formula & space group & case & theory & remark & result & experimental value \\
\hline
cubic AlSb & - & Cl at the Sb position, 1 in 16 & B3LYP & - & computed width of the largest electronic gap close to E_F 1.077 eV; computed HOMO-LUMO energy gap ΔE_HL 1.006 eV & undoped AlSb (F-43m): band gap = 1.65 eV (300 K) \\
Mg2Ga3AlO8 & R3m & neutral Mg-on-Ga antisite, 28-atom cell & SCAN0 & - & computed width of the largest electronic gap close to E_F 4.090 eV; cell spin magnetic moment 1 Bohr magnetons; maximum spin magnetic moment on a single atom 0.391 Bohr magnetons & - \\
InAl2N3 & R3 & neutral Al vacancy (site 2 of 2), 24-atom cell & DD-PBE0 & doubtful & computed width of the largest electronic gap close to E_F 0.969 eV & - \\
ordered In0.5Ga0.25Al0.25P & Pm, no. 6 & As at the P position (site 3 of 8), 1 in 16 & PBEsol+D3(BJ) & - & computed width of the largest electronic gap close to E_F 1.223 eV; computed HOMO-LUMO energy gap ΔE_HL 1.223 eV & undoped In0.5Ga0.25Al0.25P (alloy, F-43m): band gap = 2.25 eV (disordered alloy, at direct-indirect crossover composition) \\
scandium gallium magnesium oxide (ScGaMgO4) & R3m, no. 160 & Li at the Mg position, 1 in 4 & BLYP & - & computed width of the largest electronic gap close to E_F 3.328 eV; computed HOMO-LUMO energy gap ΔE_HL 0.000 eV & - \\
Sb2AsS2 & C2/m & Ga substituting for As, 16.7% Ga & PBE0 & - & computed width of the largest electronic gap close to E_F 1.595 eV; computed HOMO-LUMO energy gap ΔE_HL 1.595 eV & - \\
Ta3O7F & Cmmm, no. 65 & S at the O position (site 3 of 3), 7.14% S & HSE & - & computed width of the largest electronic gap close to E_F 2.794 eV; computed HOMO-LUMO energy gap ΔE_HL 2.794 eV & - \\
ordered Mg0.25Zn0.75Se & P-43m, no. 215 & Te at the Se position, 1 in 16 & HSE & - & computed width of the largest electronic gap close to E_F 2.530 eV; computed HOMO-LUMO energy gap ΔE_HL 2.530 eV & - \\
BiSF & Pnma, no. 62 & - & HSE06+D3(BJ) & - & computed width of the largest electronic gap close to E_F 2.716 eV; computed HOMO-LUMO energy gap ΔE_HL 2.716 eV & - \\
HfGeSi2O8 & Immm & - & HSE & - & computed width of the largest electronic gap close to E_F 4.550 eV; computed HOMO-LUMO energy gap ΔE_HL 4.550 eV & - \\
sodium magnesium iridium hydride (NaMgIrH6) & F-43m, no. 216 & Au at the Mg position, 1 in 4 & B3PW91 & - & computed width of the largest electronic gap close to E_F 3.382 eV; computed HOMO-LUMO energy gap ΔE_HL 0.000 eV; cell spin magnetic moment 1 Bohr magnetons; maximum spin magnetic moment on a single atom 0.252 Bohr magnetons & - \\
ordered KLiSe0.5Te0.5 & P4mm, no. 99 & neutral Te on the Se site, 48-atom cell & HSE & - & computed width of the largest electronic gap close to E_F 3.279 eV; computed HOMO-LUMO energy gap ΔE_HL 3.279 eV & - \\